Computed values

We ran PET-MAD-S 1.6 (machine-learned potential) on the (10-10) surface of B6N3As2P in P31m (4.5 Å film) and found that its surface energy is -0.17 J/m2.
When the (11-20) surface of Ga2AlAs3 in P3m1 (4.1 Å film) is calculated with PBE, the surface energy is 0.48 J/m2.
We ran WC on the (11-20) surface plane of TaP in P-6m2 (11.5 Å thick layer) (remark: doubtful: it includes the strain energy of another functional's geometry) and found that its surface energy is 2.84 J/m2.
When the (110) surface plane of ordered Hf<sub>0.5</sub>Ti<sub>0.5</sub>N in P4/mmm (6.6 Å thick layer) is calculated with MACE-MPA-0 (machine-learned potential), the surface energy is 1.34 J/m2.
When the (010) surface plane of Ta<sub>2</sub>O<sub>5</sub> in Cmmm (6.6 Å thick layer) is calculated with PET-OMat-S (machine-learned potential), the surface energy is 0.65 J/m2.
When the (100) surface plane of SnTiO<sub>4</sub> in I-4m2 (3.9 Å thick layer) is calculated with PBE, the surface energy is 0.54 J/m2.
When the (010) surface plane of MnVBe in Ama2 (11.6 Å thick layer) is calculated with PBEsol (remark: doubtful), the surface energy is 3.31 J/m2.
We ran PBE on the (001) surface plane of Cu<sub>5</sub>Mn in P2/m (12.7 Å thick layer) and found that its surface energy is 1.26 J/m2.
When the (001) surface of MnP-type MoAs in Pnma (9.6 Å film) is calculated with PBEsol, the surface energy is 2.07 J/m2.
We ran MACE-MPA-0 (machine-learned potential) on the (100) surface of K4OI2 in I4/mmm (13.4 Å film) and found that its surface energy is 0.18 J/m2.
We ran revPBE on the (11-20) surface plane of AlGaInAs<sub>3</sub> in P3m1 (10.3 Å thick layer) and found that its surface energy is 0.48 J/m2.
We ran r²SCAN+rVV10 on the (110) surface plane of zircon-type VLuO<sub>4</sub> in I4<sub>1</sub>/amd (10.0 Å thick layer) and found that its surface energy is 1.14 J/m2.